Calculations on the (110) surface of Rh2CoAl (space group Fm-3m) (8.3 Å film) with DFT-HSE06 yield a calculated band gap of 0.0 eV.
Calculations on Ag₈ScZn₂ (space group C2/m, No. 12) with HSEsol yield a calculated band gap of 0.0 eV.
With DFT-PBEsol, we obtain for Al₄Cu₂Ti₃ (space group C2/m, No. 12) a calculated band gap of 0.0 eV.
With HSEsol, we obtain for the (100) surface of CaZnGa3 (space group I4mm) (6.2 Å film) a calculated band gap of 0.0 eV.
With HSE12s, we obtain for Ba₂CuN₂ (space group I4/mmm, No. 139) a calculated band gap of 0.0 eV.
With PBEsol+DMFT, we obtain for PdPt₅ (space group P2/m, No. 10) a calculated band gap of 0.0 eV.
With DFT-HSE06, we obtain for Al₅Ga₆InO₁₈ (space group P1, No. 1) a calculated band gap of 4.7 eV.
Calculations on PdSrTe (space group I4₁md, No. 109) with DFT-r2SCAN yield a calculated band gap of 0.3 eV.
With DFT-HSE06, we obtain for GeMo₅Nb₆ (space group Immm, No. 71) a calculated band gap of 0.0 eV.
Calculations on a Cs₂PdS₂(010) slab (space group Cmc2₁, No. 36) (film 12.5 angstroms in thickness) with DFT-r2SCAN yield a calculated band gap of 0.8 eV.
With DFT-HSE06, we obtain for a lithium arsenide(0001) slab (space group P6₃/mmc, No. 194) (film 3.9 angstroms in thickness) a calculated band gap of 1.6 eV.
Calculations on Ti4FePd3 (space group P4/mmm) with HSE12s yield a calculated band gap of 0.0 eV.